Within HSE06 ΔSCF on r2SCAN geometries, a Zn atom (neighbours O at 2.00, 2.01, 2.13 and 2.32 Å; H at 1.74 Å; nearest metal In at 3.11 Å; 1.74 Å from the defect) at an O vacancy with one H 3.3 Å away (charge -1; as H on metal; the missing O was bonded to 3 In and 1 Zn; the metals nearest to the vacant site are In at 1.8 Å, In at 1.9 Å, In at 2.0 Å, In at 3.4 Å and In at 3.5 Å) in amorphous indium zinc oxide with an atomic In:Zn ratio of 2:1 (remark: not checked against measurements; a learned potential made the glass; metals trap two of the electrons, and in HSE06 such forms are almost never as stable as charge +1; without the cell's charged background, about 0.2 eV higher per unit of positive charge) is found to have a ΔEB(Zn 2p) with respect to the pristine-film Zn average of 0.24 eV.
Within LAK ΔSCF on r2SCAN geometries, a Zn atom (neighbours O at 1.95, 1.98 and 2.04 Å; H at 1.67 Å; nearest metal Zn at 2.71 Å; 1.67 Å from the defect) at an O vacancy holding one H (charge -1; as H on metal; the missing O was bonded to 4 Zn; nearest metals Zn at 1.6 Å, Zn at 1.6 Å, Zn at 1.8 Å, Zn at 2.1 Å and Zn at 3.3 Å) in amorphous In-Zn oxide (In:Zn = 1:2) (remark: not checked against measurements; a learned potential made the glass; it may ionize in a larger cell; metals trap two of the electrons, and in HSE06 such forms are almost never as stable as charge +1; without the cell's charged background, about 0.2 eV higher per unit of positive charge) is found to have a ΔEB(Zn 2p) with respect to the pristine-film Zn average of 0.02 eV.
A Zn atom (neighbours O at 1.91, 2.00 and 2.05 Å; H at 1.62 Å; nearest metal Zn at 2.82 Å; 1.62 Å from the defect) at an O vacancy holding two H (charge 0; as two H on metals; the missing O was bonded to 2 Ga and 1 Zn; nearest metals Ga at 1.7 Å, Ga at 2.0 Å, Zn at 2.4 Å, Zn at 3.0 Å and Zn at 3.3 Å) in amorphous Ga-Zn oxide (Ga:Zn = 1:1) was studied in HSE06 ΔSCF on r2SCAN geometries (remark: not checked against measurements; a learned potential made the glass), where its ΔEB(Zn 2p) with respect to the pristine-film Zn average equals 0.16 eV.
Within r2SCAN ΔSCF, a Zn atom (neighbours O at 1.95, 1.97 and 2.01 Å; H at 1.72 Å; nearest metal Zn at 2.89 Å; 1.7 Å from the defect) at an O vacancy holding two H (charge 0; as two H on metals; the missing O was bonded to 1 Ga and 3 Zn; nearest metals Zn at 1.7 Å, Zn at 2.0 Å, Ga at 2.3 Å, Zn at 2.9 Å and Ga at 3.2 Å) in amorphous In-Ga-Zn-O (In:Ga:Zn = 1:3:2) (remark: not checked against measurements; a learned potential made the glass) is found to have a ΔEB(Zn 2p) with respect to the pristine-film Zn average of 0.23 eV.
A Zn atom (with a share of the trapped electrons; neighbours O at 1.99, 2.02 and 2.31 Å; nearest metal Zn at 2.42 Å; 3.27 Å from the defect) at interstitial H (charge -1; as a hydroxyl; nearest metals Zn at 2.5 Å, Zn at 2.5 Å, Zn at 3.3 Å, Zn at 3.4 Å and Zn at 3.6 Å) in amorphous gallium zinc oxide with an atomic Ga:Zn ratio of 1:5 was studied in r2SCAN ΔSCF (remark: not checked against measurements; a learned potential made the glass; it may ionize in a larger cell; metals trap two of the electrons, and in HSE06 such forms are almost never as stable as charge +1; without the cell's charged background, about 0.2 eV higher per unit of positive charge), where its ΔEB(Zn 2p) with respect to the pristine-film Zn average equals -0.25 eV.
A Zn atom (neighbours O at 1.90, 1.93 and 2.01 Å; H at 1.82 Å; nearest metal Zn at 2.85 Å; 1.82 Å from the defect) at an O vacancy holding one H (charge +1; as H on metal; the missing O was bonded to 2 In and 2 Zn; nearest metals Zn at 2.0 Å, In at 2.2 Å, Zn at 2.3 Å, In at 2.4 Å and In at 2.8 Å) in amorphous indium zinc oxide with an atomic In:Zn ratio of 1:5 was studied in LAK ΔSCF on r2SCAN geometries (remark: not checked against measurements; a learned potential made the glass; without the cell's charged background, about 0.2 eV higher per unit of positive charge), where its ΔEB(Zn 2p) with respect to the pristine-film Zn average equals -0.08 eV.
A Zn atom (neighbours O at 1.89, 2.04, 2.07, 2.11 and 2.37 Å; nearest metal Zn at 2.93 Å; 2.5 Å from the defect) at interstitial H (charge +1; as a hydroxyl; nearest metals In at 2.5 Å, Zn at 2.5 Å, Zn at 2.5 Å, Ga at 2.8 Å and Zn at 3.1 Å) in InGaZnO4 (amorphous) was studied in r2SCAN ΔSCF (remark: not checked against measurements; a learned potential made the glass; without the cell's charged background, about 0.2 eV higher per unit of positive charge), where its ΔEB(Zn 2p) with respect to the pristine-film Zn average equals 0.21 eV.
A Zn atom (neighbours O at 1.91, 1.96, 1.98 and 2.14 Å; nearest metal Ga at 3.17 Å; 2.46 Å from the defect) at interstitial H (charge +1; as a hydroxyl; nearest metals Ga at 2.4 Å, Zn at 2.5 Å, Zn at 2.6 Å, Ga at 2.8 Å and Ga at 3.1 Å) in amorphous Ga-Zn oxide (Ga:Zn = 2:1) was studied in r2SCAN ΔSCF (remark: not checked against measurements; a learned potential made the glass; without the cell's charged background, about 0.2 eV higher per unit of positive charge), where its ΔEB(Zn 2p) with respect to the pristine-film Zn average equals 0.59 eV.